Computed values

At the r2SCAN+rVV10//rev-vdW-DF2 level, the reaction Ir(CH3C(O)CC(CH3)O)(acac)* → Ir(acac)* + CH3C(O)CC(CH3)O* on Ir(111) (acac: acetylacetonate) (remark: this method puts whole depositions too far uphill) shows a reaction energy with each species adsorbed separately of 0.20 eV.

According to HSE06-D3(BJ)//r2SCAN+rVV10, the reaction O-H* + B2H6 → O-BH2* + BH3* + H2 (with further changes of bonds) on methylated amorphous SiO₂ with 2.8 Si-CH₃/nm² and 1.4 OH/nm² (model of SiOCH) (1.45 nm² cell) (remark: not checked against measurements; one patch of a glass that a learned potential made; the slab may have a lower form) has a reaction energy from the separated reactants to the separated products, with the surface annealed of 0.25 eV.

At the RPBE//rev-vdW-DF2 level, the reaction between adsorbed CH and one oxygen adatom giving adsorbed OH and a carbon adatom on the (321) face of molybdenum (remark: not checked against measurements) shows a reaction energy with each species adsorbed separately of 0.46 eV.

According to rev-vdW-DF2//r2SCAN+rVV10, the reaction MoCl5 → MoCl4* + Cl* at a full inhibitor layer of butylamine (bound by BuNH2 → C4H10N* + ½ H2; 6.1 per nm²), less one molecule per cell, on bare W(110) (1.48 nm² cell) (remark: not checked against measurements; other bonds change too; the inhibitors move aside, over an unknown barrier) has an adsorbed-product state energy with respect to the isolated reactants of -3.09 eV.

According to rev-vdW-DF2//r2SCAN+rVV10, the reaction Si-H* + MoCl5 → Si-Cl* + MoHCl4 at a full inhibitor layer of butylphosphonic acid (bound by BuPO3H2 + H* → PC4H10O3* + H2; 5.1 per nm²), less one molecule per cell, on Si(100)-(2×1) with two H per dimer, one on each dimer atom (1.18 nm² cell) (remark: not checked against measurements) has an adsorbed-product state energy with respect to the isolated reactants of -0.09 eV and a ΔE, separated reactants → separated products of 0.57 eV.

According to rev-vdW-DF2//r2SCAN+rVV10, the reaction Si-H* + AsH3 → Si-AsH2* + H2 on Si0.5Ge0.5(100)-(2×1), with one H on each dimer atom (1.22 nm² cell) (remark: not checked against measurements; one random arrangement of the alloy) has an adsorbed-product state energy with respect to the isolated reactants of -0.47 eV, a ΔE, separated reactants → separated products of -0.44 eV and a ΔE_des (gaseous product) of 0.03 eV.

At the rev-vdW-DF2 level, the elementary step CH₃CH(CH₃)NC(CH₃)NC(CH₃)CH₃* → CH₃CH(CH₃)NC(CH₃)NC(CH₂)CH₃* + H* on the Ni-terminated (100) surface of δ-Ni₂Si (axes b < a < c) (remark: not checked against measurements) shows a reaction energy with each species adsorbed separately of -0.08 eV.

According to RPBE//rev-vdW-DF2, the decomposition of adsorbed NO to N and O adatoms over aluminum-terminated gamma-TiAl(110) (remark: not checked against measurements) has a reaction energy with each species adsorbed separately of -3.45 eV.

At the r2SCAN+rVV10//rev-vdW-DF2 level, the elementary step SiF₃N(CH₃)₂* + * → SiF₂N(CH₃)₂* + F* on NiSi₂(111) with Si termination (remark: not checked against measurements) shows a reaction energy with each species adsorbed separately of -0.58 eV.

According to optB88-vdW//r2SCAN+rVV10, the reaction Ru(tmm)(CO)3 → C7H5O3Ru* + H* (by C-H scission; Ru(tmm)(CO)3 = tricarbonyl(trimethylenemethane)ruthenium) at a full inhibitor layer of ethanol (bound by EtOH → C2H5O* + ½ H2; 5.4 per nm²), less one molecule per cell, on clean (0001) facet of Co (1.47 nm² cell) (remark: not checked against measurements; the inhibitors move aside, over an unknown barrier; the reference layer relaxed to a lower form) has an adsorbed-product state energy with respect to the isolated reactants of 0.09 eV.

According to rev-vdW-DF2, the conversion of adsorbed RuCl₂(CO)₃ and adsorbed silicon into adsorbed RuCl(CO)₃ and adsorbed SiCl on Ru(0001) (remark: this method puts whole depositions too far uphill) has a reaction energy with each species adsorbed separately of -0.53 eV.

According to rev-vdW-DF2//r2SCAN+rVV10, the reaction SiH2I2 → SiH2I* + I* at a full inhibitor layer of aniline (bound by aniline → C6H6N* + ½ H2; 5.4 per nm²), less one molecule per cell, on clean (111) facet of Cu (1.48 nm² cell) (remark: not checked against measurements) has an adsorbed-product state energy with respect to the isolated reactants of -0.04 eV.